O vacancy carrying 2 added H near the interface of an Al2O3 layer on Ga-terminated GaAs(001), 0.1 Å into the amorphous Al2O3 from interface 1, the upper cation-terminated (001) face of GaAs against Al2O3 by r²SCAN (remark: one site in one model; includes a wider rearrangement of the stack; a lower structure may be missing; the passivant doesn't stay bonded at the defect; not checked against measurements) => binding energy (positive if bound) relative to 2 separate atoms of interstitial H 5.5 Å into the amorphous Al2O3 (Fermi level at the VBM of GaAs) -0.35 eV